single-layer α-In2Se3-structured In2SSe2 with atomic planes S/In/Se/In/Se from the bottom up (homogeneous switching, fixed lattice constants, start: fourfold cation beneath, sixfold above, s = all-atom path length, polar state with fourfold cation beneath) was studied in r2SCAN+rVV10 (remark: not checked against measurements), where its ΔV at s = 4.97 Å (vacuum above minus vacuum below) equals 1.57 V.